At the DFT (LDA) level, SnGe₃Se₂Te₂ (space group Pm) (-3% biaxial strain in the (001) plane) shows a volume per atom of 24 Å³/atom. At the DFT (LDA) level, CoAl (space group R-3m) (no spin) (remark: doubtful: it includes the strain energy of another functional's geometry) shows a ΔE vs. the FM-initialized calculation of -13.83 meV per Co atom. At the DFT-PBEsol level, GeSnC (space group P3m1) shows a volume per atom of 20 Å³/atom. At the DFT-PBE level, BiGa2N3 (space group P3m1) (remark: without LO-TO splitting) shows an ω_max(Γ) of 587 cm-1. According to DFT-PBE, scandium aluminate (ScAlO₃) (space group I4/mcm) (on the lattice of YAlO3) has a mean distance to the closest neighbouring atom of 1.978 Å and a mean distance between the scandium site and the 8 closest atoms of 2.444 Å. According to DFT-r2SCAN, the lanthanum yttrium aluminum oxide LaYAl₂O₆ (space group I-42m) (-1.5% biaxial strain in the (001) plane, other dimensions held) has a mean distance to the closest neighbouring atom of 1.981 Å, a shortest center-to-vertex distance in the Al coordination polyhedron of 1.870 Å and a largest Al–ligand distance in the first coordination shell of 1.887 Å. At the DFT-PBEsol level, GeSiO₄ (space group P-6m2) shows a volume per atom of 19 Å³/atom. According to PBE+D3(BJ), Cu2WS4 (space group P-42m) (+1.5% biaxial strain in the (001) plane) has an E_strained − E_unstrained of 3.642 meV per atom and a direction-averaged in-plane stress σip (positive for tension) of 1.811 GPa. At the DFT-r2SCAN level, the manganese lead oxide MnPbO₃ (space group R3m) (on the lattice of MnSnO3) shows a maximum site-projected spin moment of 2.790 μ_B. At the GFN1-xTB (tight binding) level, Si₂GeSn (space group Cm) (-0.5% uniaxial strain along [100]) shows an E_strained − E_unstrained of 0.085 meV per atom and a stress along the uniaxial loading direction (positive for tension) of -0.304 GPa. At the PBE+D3(BJ) level, Zn₂SO₄ (space group P2/c) (+0.75% biaxial strain in the (001) plane) shows a calculated E_gap of 2.5 eV. According to DFT-HSE06, a 2D slab of W₂Se₃Te (+2% biaxial strain in its plane) has a calculated E_gap of 1.7 eV. At the optB88-vdW level, the ruthenium tungsten vanadium oxide Ru₂WVO₈ (space group Cmmm) (on the lattice of Hf2WVO8) shows a calculated E_gap of 0.0 eV. At the DFT-PBE level, the lead titanium tin oxide Pb₂TiSnO₆ (space group R3m) (on the lattice of Pb2ZrSnO6) (remark: doubtful) shows a hole effective mass mh* harmonically averaged over directions of 1.797 m0. According to PBE+D3(BJ), TiSiS₂ (space group Pmm2) (+1% uniaxial strain along [100]) has an a of 3.294 Å, a b lattice parameter of 3.313 Å, a c lattice constant of 6.053 Å, a mass per unit volume of 3.522 g/cm^3, a mean distance to the closest neighbouring atom of 2.448 Å and a shortest center-to-vertex distance in the Ti coordination polyhedron of 2.501 Å. At the PBE+D3 level, the lithium silver chloride LiAgCl₂ (space group R-3m) shows a volume per atom of 22 Å³/atom.